{"compound": "CaSbAsO6", "space_group": "P312", "system": "neutral O vacancy defect (Vac_O), 27-atom cell, from the pure elements", "method": "RPBE", "remark": "doubtful: it includes the strain energy of another functional's geometry", "ΔEf [eV]": 3.0}
{"compound": "MgHg2Zn3S6", "space_group": "Cm", "system": "neutral Zn self-interstitial (Zn_i), 24-atom cell, from the pure elements", "method": "GGA-PBE", "ΔEf [eV]": 1.1}
{"compound": "ordered W0.5Mo0.5S2", "space_group": "P-3m1", "system": "neutral Mo vacancy defect (Vac_Mo), 48-atom cell, from the pure elements", "method": "SevenNet-l3i5 (machine-learned potential)", "remark": "doubtful: it includes the strain energy of another functional's geometry", "ΔEf [eV]": 4.7}
{"compound": "In2GaAs3", "space_group": "P3m1", "system": "neutral Ga antisite on the In site (Ga_In) (site 2 of 2), 24-atom cell, from the pure elements", "method": "GGA-PBEsol", "ΔEf [eV]": -0.2}
{"compound": "wurtzite AlN", "space_group": "P63mc", "system": "neutral Al interstitial, 48-atom cell, N-rich", "method": "revPBE+D3(BJ)", "remark": "doubtful: it includes the strain energy of another functional's geometry", "ΔEf [eV]": 12.7}
{"compound": "ordered In0.25Al0.75N", "space_group": "P3m1", "system": "neutral Al vacancy defect (Vac_Al) (site 1 of 3), 32-atom cell, from the pure elements", "method": "r2SCAN+D3(BJ)", "remark": "doubtful: it includes the strain energy of another functional's geometry", "ΔEf [eV]": 8.8}
{"compound": "GeSb2S4", "space_group": "R3m", "system": "neutral Ge-on-Sb antisite (site 2 of 2), 28-atom cell, from the pure elements", "method": "DFT-LDA", "remark": "doubtful: it includes the strain energy of another functional's geometry", "ΔEf [eV]": -0.1}
{"compound": "WMoSe3Te", "space_group": "P3m1", "system": "neutral W vacancy defect (Vac_W), 24-atom cell, from the pure elements", "method": "r2SCAN+D3(BJ)", "ΔEf [eV]": 4.9}
{"compound": "CoNiSi4", "space_group": "Fddd", "system": "neutral Ni vacancy defect (Vac_Ni), 24-atom cell, from the pure elements", "method": "r²SCAN", "remark": "doubtful: it includes the strain energy of another functional's geometry", "ΔEf [eV]": 3.0}
{"compound": "In2Al3As4Sb", "space_group": "Cm", "system": "neutral Sb interstitial, 30-atom cell, from the pure elements", "method": "PET-OMat-S+D3(BJ) (machine-learned potential)", "ΔEf [eV]": 3.1}
{"compound": "Si2CGe", "space_group": "R3m", "system": "neutral Ge antisite on the C site (Ge_C), 28-atom cell, from the pure elements", "method": "GGA-PBE", "ΔEf [eV]": -1.0}
{"compound": "Nb2WCN2", "space_group": "P3m1", "system": "neutral Nb vacancy defect (Vac_Nb) (next to 3 C and 3 N), 24-atom cell, from the pure elements", "method": "r²SCAN", "ΔEf [eV]": 4.3}
{"compound": "TaWTe4", "space_group": "P-6m2", "system": "neutral Ta vacancy, 24-atom cell, from the pure elements", "method": "rev-vdW-DF2", "ΔEf [eV]": 1.9}
{"compound": "MgH4ZnO4", "system": "neutral O vacancy (3-fold site) in a sheet, 20-atom cell, from the pure elements", "method": "MACE-MPA-0 (machine-learned potential)", "ΔEf [eV]": 4.3}
{"compound": "PbSn3O8", "space_group": "Cmmm", "system": "neutral O vacancy defect (Vac_O) (site 2 of 3), 24-atom cell, from the pure elements", "method": "PBE+D3", "remark": "doubtful: it includes the strain energy of another functional's geometry", "ΔEf [eV]": 2.3}
{"compound": "PbGeSi14", "space_group": "P-42m", "system": "neutral Si self-interstitial (Si_i), 32-atom cell, from the pure elements", "method": "GGA-PBE", "remark": "doubtful: it includes the strain energy of another functional's geometry", "ΔEf [eV]": 2.5}